Calculated properties

## Ba2ZnAs2(110) (Ibam) with an InN(11-20) (P6_3mc) overlayer
r2SCAN+rVV10 results
separation work: 0.915 J/m²
minimum distance across the interface d_min: 2.68 Å
interface dipole potential step ΔV: 2.19 eV

## CaZn2P2(10-11) (P-3m1) with a MgTe(11-20) (P6_3mc) overlayer
r2SCAN+rVV10 results
separation work: 0.380 J/m²
minimum distance across the interface d_min: 2.63 Å
interface dipole potential step ΔV: 1.10 eV

## MgI2/antimonene bilayer
r2SCAN+rVV10 with HSE06 band edges results
remark: this method failed a lab check: barrier for holes
valence-band edge of antimonene above that of MgI2: 1.90 eV

## a-SiO2/a-HfO2 heterostructure with a ternary oxide interlayer of 50 cation% Ba and 50 cation% Ta
DFT (r2SCAN) results
remark: a learned potential made the glass
threshold-voltage change (ΔVTH): -0.731 V
increase in stack thickness: 3.19 Å
formation energy per cation from the crystalline oxide: -0.919 eV

## PdTe2(0001) (P-3m1)/CdGeAs2(110) (I-42d) interface
r2SCAN+rVV10 with HSE06 band edges results
remark: this method failed a lab check: a barrier's change between two metals on one substrate
n-SBH: 0.0357 eV
p-SBH: 0.418 eV

## Al2Ge2O7(100) (C2/c) with a Nb(111) (Im-3m) overlayer
r2SCAN+rVV10 results
minimum distance across the interface d_min: 1.92 Å
interface dipole potential step ΔV: -1.53 eV

## Sb2TeSe2(0001) (R3m)/MgI2(0001) (P-3m1) interface
r2SCAN+rVV10 with HSE06 band edges results
valence-band edge of Sb2TeSe2 above that of MgI2: 1.75 eV
conduction-band edge of Sb2TeSe2 above that of MgI2: -1.88 eV

## (40-1)-oriented η2-CuAl surface
DFT (r2SCAN) results
vacuum work function: 4.43 eV

## AgInS2(101) (I-42d)/BaTiO3(110) (P4mm) interface, fit 2
r2SCAN+rVV10 with HSE06 band edges results
valence-band edge of AgInS2 above that of BaTiO3: 2.06 eV
conduction-band edge of AgInS2 above that of BaTiO3: 0.226 eV

## TiW(110) (Fd-3m) [bcc (110)]/Cu2GeSe3(010) (Cc) interface, fit 2
r2SCAN+rVV10 with HSE06 band edges results
remark: this method failed a lab check: a barrier's change between two metals on one substrate
n-SBH: -0.132 eV
p-SBH: 0.615 eV

## Ta(110) (Im-3m) with a Pd(111) (Fm-3m) overlayer
r2SCAN+rVV10 results
separation work: 5.53 J/m²
minimum distance across the interface d_min: 2.46 Å
work function of Pd minus that of Ta: 0.408 eV

## Au(111) (Fm-3m)/B6P(0001) (R-3m) interface
r2SCAN+rVV10 with HSE06 band edges results
remark: this method failed a lab check: a barrier's change between two metals on one substrate
n-SBH: 1.53 eV
p-SBH: 1.67 eV

## Ni(111) on ZrO2-ended BaZrO3(001) (cubic perovskite structure)
r2SCAN+rVV10 results
metal–substrate distance: 2.19 Å

## Fm-3m Al(111) on Fm-3m K2S(110), fit 3
r2SCAN+rVV10 results
minimum distance across the interface d_min: 2.36 Å
interface dipole potential step ΔV: 2.34 eV

## As1 Ba1 Cd1 F1 (P4/nmm)
r2SCAN+rVV10 results
cell volume per atom: 23.0 Å³/atom

## (105)-oriented H2 In1 Pr2 surface (I4/mmm)
DFT (r2SCAN) results
vacuum work function: 3.22 eV